DFT results

compound, space group, functional, calculated smallest direct gap [eV]
HfSSe, P3m1, PBE+D3(BJ), 1.573